First-principles data

When O2* → 2 O* on O-precovered Ru(10-15) (8.9 O/nm²) (1.35 nm² cell) is calculated with harmonic transition-state theory on r2SCAN+rVV10//rev-vdW-DF2 (remark: the same calculation in rev-vdW-DF2 missed its lab check on clean surfaces' barriers; the layer rearranges into a higher form than its reference, and a lower one may exist; the search may have missed a lower arrangement of the layer; any barrier to entering the layer is left out), the log₁₀ of the reaction probability per gas-surface collision at 300 °C, without blocking by the layer is 0.0. When the reaction AlH3(N(CH3)3)* → AlH3* + N(CH3)3* on Al/Ni-terminated NiAl(110) precovered with 22.4 Ni per nm² (0.94 nm² cell) is calculated with harmonic transition-state theory on rev-vdW-DF2 (remark: this method missed its lab check on clean surfaces' barriers; the barrier may be far too high, as the path may not begin at the reactant's lowest pose; only an estimate, as no saddle converged; may be too fast, as any rise to the separated fragments isn't counted), the common logarithm of the reaction probability per molecule striking the surface from the gas at 300 °C is 0.0. We ran harmonic transition-state theory on r2SCAN+rVV10//rev-vdW-DF2 on the reaction Al(CH3)3* → Al(CH3)2* + CH3* on Al-terminated θ-CuAl2(001) precovered with 21.9 Cu per nm² (1.46 nm² cell) (remark: the same calculation in rev-vdW-DF2 missed its lab check on clean surfaces' barriers; the layer has a lower arrangement that the search missed; the barrier may be too high, as the path starts above the reactants' lowest state; the surface itself rearranges; counts from the reactant's rearranged layer; the top may be too high, as its layer is in a higher form than the reactant's; the layer is metastable) and found that its common logarithm of the reaction probability per molecule striking the surface from the gas at 300 °C is 0.0. We ran harmonic transition-state theory on RPBE//rev-vdW-DF2 on the reaction MoCp(CO)2(NO)* → Mo(cyclo[CCHCHCHCH])(CO)2(NO)* + H* on Mo(110) precovered with 11.4 H per nm² (1.75 nm² cell) (remark: the barrier may be too high, as the path starts above the reactants' lowest state; may be too fast, as any rise to the separated fragments isn't counted) and found that its log₁₀ of the reaction probability per gas-surface collision at 300 °C, without blocking by the layer is -0.9. When O2* dissociation to 2 O* on CH2CHCH2/Rh(111) at a coverage of 2.0 CH2CHCH2/nm² (1.01 nm² cell) is calculated with harmonic transition-state theory on r2SCAN+rVV10//rev-vdW-DF2 (remark: the same calculation in rev-vdW-DF2 missed its lab check on clean surfaces' barriers; any barrier to entering the layer is left out; the slab's lower magnetic state isn't used), the log₁₀ of the reaction probability per gas-surface collision at 300 °C, without blocking by the layer is 0.0. We ran harmonic transition-state theory on RPBE//rev-vdW-DF2 on the surface reaction SiHBr3(a) → SiBr3(a) + H(a) on the Si termination of hexagonal MoSi2(10-11) (remark: DFT didn't follow the whole path) and found that its common logarithm of the reaction probability per molecule striking the surface from the gas at 300 °C is -11.4. When the reaction AlH2(Me-amd)* → AlH(Me-amd)* + H* on Ir(111) (Me-amd: N,N'-dimethylacetamidinate) is calculated with harmonic transition-state theory on optB88-vdW//rev-vdW-DF2 (remark: the same calculation in rev-vdW-DF2 missed its lab check on barriers), the common logarithm of the reaction probability per molecule striking the surface from the gas at 300 °C is 0.0. When the decomposition of adsorbed TiBr4 to adsorbed TiBr3 and adsorbed Br on silicon-terminated C54 TiSi2(111) with 10.3 preadsorbed chlorine atoms per square nanometer (1.36 nm² cell) is calculated with harmonic transition-state theory on r2SCAN+rVV10//rev-vdW-DF2 (remark: the same calculation in rev-vdW-DF2 missed its lab check on clean surfaces' barriers; the layer has a lower arrangement that the search missed; the saddle has no imaginary mode on a rigid slab; the surface itself rearranges; counts from the reactant's rearranged layer; the top may be too high, as its layer is in a higher form than the reactant's; may include a further rebuilding of the surface; may be too fast, as any rise to the separated fragments isn't counted), the log₁₀ of the reaction probability per gas-surface collision at 300 °C, without blocking by the layer is -10.8.